formula & symmetry & method & remark & result \\
\hline
ordered Mg$_{0.25}$Cd$_{0.25}$Hg$_{0.5}$Te & R3m & PET-OMat-S+D3(BJ) (machine-learned potential) & - & C$_{44}$ 10.33 GPa; VRH Poisson's ratio 0.361; polycrystalline P-wave velocity 2.945 km s⁻¹; shear sound speed (polycrystalline) 1.375 km s⁻¹; Θ$_D$ (elastic) 141.5 K \\
Ga$_2$AlNP$_2$ & P3m1 & PET-OMAD-S (machine-learned potential) & - & C$_{44}$ 42.01 GPa; VRH Poisson's ratio 0.293; hardness (Vickers, empirical estimate) 6.964 GPa \\
Pd$_3$Au$_3$Ag & P6$_3$/m & PET-OMat-S (machine-learned potential) & - & C$_{44}$ 27.22 GPa; VRH Poisson's ratio 0.382; polycrystalline P-wave velocity 3.596 km s⁻¹; shear sound speed (polycrystalline) 1.574 km s⁻¹; Θ$_D$ (elastic) 206.6 K \\
TaW$_8$ & I4/mmm & EAM (force field) & - & C$_{44}$ 150.7 GPa; VRH Poisson's ratio 0.288; polycrystalline P-wave velocity 5.060 km s⁻¹; shear sound speed (polycrystalline) 2.763 km s⁻¹; Θ$_D$ (elastic) 363.8 K \\
Hf$_2$PtNiSi$_2$ & R3m & MACE-MPA-0 (machine-learned potential) & - & C$_{44}$ 63.78 GPa; VRH Poisson's ratio 0.329; polycrystalline P-wave velocity 4.917 km s⁻¹; shear sound speed (polycrystalline) 2.482 km s⁻¹; Θ$_D$ (elastic) 319.6 K \\
Ti$_4$FeRh & P4/mmm & PET-OMat-S (machine-learned potential) & - & C$_{44}$ 64.53 GPa; VRH Poisson's ratio 0.308; polycrystalline P-wave velocity 6.055 km s⁻¹; shear sound speed (polycrystalline) 3.192 km s⁻¹; Θ$_D$ (elastic) 432.8 K \\
BaSr$_2$Al$_2$SnO$_9$ & P$\bar{3}$m1 & MACE-MPA-0 (machine-learned potential) & - & C$_{44}$ 69.34 GPa; highest Γ-point phonon frequency of the simulation cell 685.6 cm⁻¹; mixing energy relative to Sr$_3$Al$_2$SnO$_9$ and Ba$_3$Al$_2$SnO$_9$ in the P$\bar{3}$m1 structure 7.944 meV atom⁻¹; VRH Poisson's ratio 0.292; polycrystalline P-wave velocity 6.596 km s⁻¹; shear sound speed (polycrystalline) 3.574 km s⁻¹ \\
Rh$_5$Zn$_4$Si & P4/mmm & SevenNet-0 (machine-learned potential) & - & C$_{44}$ 61.18 GPa; VRH Poisson's ratio 0.369; polycrystalline P-wave velocity 5.240 km s⁻¹; shear sound speed (polycrystalline) 2.387 km s⁻¹; Θ$_D$ (elastic) 334.9 K \\
ordered Hg$_{0.6}$Zn$_{0.4}$Te & I$\bar{4}$m2 & GGA-PBEsol & - & C$_{44}$ 24.07 GPa; VRH Poisson's ratio 0.332; polycrystalline P-wave velocity 3.071 km s⁻¹; shear sound speed (polycrystalline) 1.542 km s⁻¹; Θ$_D$ (elastic) 162.7 K \\
MnFe$_4$ & I4/mmm & MEAM (force field) & - & C$_{44}$ 110.9 GPa; VRH Poisson's ratio 0.290; polycrystalline P-wave velocity 5.866 km s⁻¹; shear sound speed (polycrystalline) 3.192 km s⁻¹; Θ$_D$ (elastic) 465.2 K \\
YAlO$_2$S & P4mm & MACE-MPA-0 (machine-learned potential) & - & C$_{44}$ 49.49 GPa; VRH Poisson's ratio 0.261 \\
K$_2$MgSnS$_4$ & I$\bar{4}$2m & MACE-MPA-0 (machine-learned potential) & - & C$_{44}$ 9.12 GPa; highest Γ-point phonon frequency of the simulation cell 341.8 cm⁻¹; VRH Poisson's ratio 0.268; polycrystalline P-wave velocity 4.011 km s⁻¹; shear sound speed (polycrystalline) 2.257 km s⁻¹; Θ$_D$ (elastic) 251.6 K \\
Sc3RhAl3Sn2 & P-62m & GGA-PBEsol & - & C$_{44}$ 80.36 GPa; VRH Poisson's ratio 0.234; polycrystalline P-wave velocity 5.742 km s⁻¹; shear sound speed (polycrystalline) 3.383 km s⁻¹; Θ$_D$ (elastic) 417.9 K \\
WPt$_4$ & I4/m & PET-MAD-S 1.6 (machine-learned potential) & - & C$_{44}$ 132.8 GPa; VRH Poisson's ratio 0.313; polycrystalline P-wave velocity 4.391 km s⁻¹; shear sound speed (polycrystalline) 2.293 km s⁻¹; Θ$_D$ (elastic) 308.0 K \\
HgZn$_2$Te$_3$ & I$\bar{4}$m2 & PET-MAD-S 1.6 (machine-learned potential) & - & C$_{44}$ 27.74 GPa; VRH Poisson's ratio 0.304; polycrystalline P-wave velocity 3.334 km s⁻¹; shear sound speed (polycrystalline) 1.770 km s⁻¹; Θ$_D$ (elastic) 188.1 K \\
Ti$_5$Co$_4$Al & P4/mmm & EAM (force field) & doubtful: it relaxed to a cell whose proportions differ from the given one's by over 8% & C$_{44}$ 70.74 GPa; VRH Poisson's ratio 0.352; polycrystalline P-wave velocity 5.506 km s⁻¹; shear sound speed (polycrystalline) 2.627 km s⁻¹; Θ$_D$ (elastic) 358.3 K \\
K$_2$PtI$_4$ & P4/mmm & MACE-MPA-0+D3(BJ) (machine-learned potential) & - & C$_{44}$ 6.92 GPa; highest Γ-point phonon frequency of the simulation cell 184.7 cm⁻¹; VRH Poisson's ratio 0.236; polycrystalline P-wave velocity 2.102 km s⁻¹; shear sound speed (polycrystalline) 1.235 km s⁻¹; Θ$_D$ (elastic) 117.7 K \\
Sc3MnAl3Si2 & P-62m & SevenNet-0 (machine-learned potential) & not the ground state & C$_{44}$ 54.40 GPa; VRH Poisson's ratio 0.328; polycrystalline P-wave velocity 6.610 km s⁻¹; shear sound speed (polycrystalline) 3.342 km s⁻¹; Θ$_D$ (elastic) 435.9 K \\
Zn$_2$OS & I$\bar{4}$2d & SevenNet-0 (machine-learned potential) & - & C$_{44}$ 48.96 GPa; VRH Poisson's ratio 0.330; polycrystalline P-wave velocity 5.126 km s⁻¹; shear sound speed (polycrystalline) 2.581 km s⁻¹; Θ$_D$ (elastic) 343.1 K \\
WMo4Rh5 & P4/mmm & PET-OMAD-S (machine-learned potential) & - & C$_{44}$ 171.1 GPa; VRH Poisson's ratio 0.273 \\
Rh$_2$PdSn & I4/mmm & PET-OMAD-S (machine-learned potential) & - & C$_{44}$ 102.3 GPa; VRH Poisson's ratio 0.357; polycrystalline P-wave velocity 4.875 km s⁻¹; shear sound speed (polycrystalline) 2.297 km s⁻¹; Θ$_D$ (elastic) 311.2 K \\
SrZrPt$_2$ & P4/mmm & PET-MAD-S 1.6 (machine-learned potential) & - & C$_{44}$ 27.53 GPa; VRH Poisson's ratio 0.324; polycrystalline P-wave velocity 3.554 km s⁻¹; shear sound speed (polycrystalline) 1.813 km s⁻¹; Θ$_D$ (elastic) 216.4 K \\
Ti4CuZn & P4/mmm & MACE-MPA-0 (machine-learned potential) & - & C$_{44}$ 84.59 GPa; VRH Poisson's ratio 0.332; polycrystalline P-wave velocity 5.761 km s⁻¹; shear sound speed (polycrystalline) 2.889 km s⁻¹; Θ$_D$ (elastic) 384.7 K \\
ordered ZnTe$_{0.25}$Se$_{0.75}$ & R$\bar{3}$m & PET-MAD-S 1.6+D3(BJ) (machine-learned potential) & - & C$_{44}$ 9.82 GPa; highest Γ-point phonon frequency of the simulation cell 222.7 cm⁻¹; mixing energy relative to ZnTe and ZnSe in the R$\bar{3}$m structure 6.051 meV atom⁻¹; VRH Poisson's ratio 0.266 \\
VW8 & I4/mmm & PET-OMat-S (machine-learned potential) & - & C$_{44}$ 119.5 GPa; VRH Poisson's ratio 0.303; polycrystalline P-wave velocity 5.060 km s⁻¹; shear sound speed (polycrystalline) 2.688 km s⁻¹; Θ$_D$ (elastic) 355.9 K \\
V$_4$InC$_2$Sb & P$\bar{6}$m2 & PET-OMAD-S (machine-learned potential) & - & C$_{44}$ 70.05 GPa; VRH Poisson's ratio 0.290; polycrystalline P-wave velocity 5.819 km s⁻¹; shear sound speed (polycrystalline) 3.163 km s⁻¹; Θ$_D$ (elastic) 445.8 K \\
Ti4TaNb3Ru8 & R-3m & MACE-MPA-0 (machine-learned potential) & - & C$_{44}$ 45.39 GPa; VRH Poisson's ratio 0.388 \\
ordered In$_{0.25}$Al$_{0.75}$P$_{0.5}$Sb$_{0.5}$ & R3m & PET-MAD-S 1.6 (machine-learned potential) & - & C$_{44}$ 26.36 GPa; VRH Poisson's ratio 0.282; hardness (Vickers, empirical estimate) 4.602 GPa; polycrystalline P-wave velocity 5.018 km s⁻¹; shear sound speed (polycrystalline) 2.764 km s⁻¹; Θ$_D$ (elastic) 309.3 K \\
CsCaSbBr6 & P312 & MACE-MPA-0 (machine-learned potential) & - & C$_{44}$ 3.33 GPa; VRH Poisson's ratio 0.319; polycrystalline P-wave velocity 2.169 km s⁻¹; shear sound speed (polycrystalline) 1.119 km s⁻¹; Θ$_D$ (elastic) 104.8 K \\
CaZnPH & R-3m & PET-OMAD-S (machine-learned potential) & - & C$_{44}$ 46.52 GPa; VRH Poisson's ratio 0.191; polycrystalline P-wave velocity 6.013 km s⁻¹; shear sound speed (polycrystalline) 3.717 km s⁻¹; Θ$_D$ (elastic) 483.5 K \\
Ba2Mg6Ge3 & P-62m & SevenNet-l3i5 (machine-learned potential) & - & C$_{44}$ 15.19 GPa; VRH Poisson's ratio 0.292; polycrystalline P-wave velocity 4.104 km s⁻¹; shear sound speed (polycrystalline) 2.226 km s⁻¹; Θ$_D$ (elastic) 246.3 K \\
Mg$_3$Ir$_2$RhIn$_3$ & P$\bar{6}$2m & SevenNet-0 (machine-learned potential) & - & C$_{44}$ 22.76 GPa; VRH Poisson's ratio 0.373; polycrystalline P-wave velocity 3.782 km s⁻¹; shear sound speed (polycrystalline) 1.702 km s⁻¹; Θ$_D$ (elastic) 217.3 K \\